Within DFT (LDA), InAgTe2 [P3m1, trigonal] (remark: doubtful) is found to have an average band velocity magnitude at EF of 2.787 10⁵ m/s. ScZrRuCu [P4mm] was studied in rev-vdW-DF2 (remark: doubtful), where its average band velocity magnitude at EF equals 3.631 10⁵ m/s. AuLa2 [P-3m1, trigonal] was studied in SCAN (remark: doubtful), where its average band velocity magnitude at EF equals 2.335 10⁵ m/s. L12 CuPd3 was studied in vdW-DF2 (remark: doubtful), where its average band velocity magnitude at EF equals 2.766 10⁵ m/s. Within DFT-PBEsol, Sn2AuAg [P4/mmm, tetragonal] (remark: doubtful) is found to have an average band velocity magnitude at EF of 8.526 10⁵ m/s. AlAgZr2 [P4/mmm, tetragonal] (uniaxial [110] strain of +1.5%) was studied in MS-B86bl, where its average band velocity magnitude at EF equals 3.587 10⁵ m/s, its elastic strain energy equals 1.232 meV per atom and its longitudinal stress in uniaxial tension (+) or compression (−) equals 1.611 GPa. ZnAgCd2 [Pm, monoclinic] was studied in DFT-PBEsol (remark: doubtful), where its average band velocity magnitude at EF equals 11.23 10⁵ m/s. InCuPd2 [P4/mmm, tetragonal] (cell parameters taken from Ag2CuIn) was studied in DFT-PBEsol (remark: doubtful), where its average band velocity magnitude at EF equals 4.562 10⁵ m/s.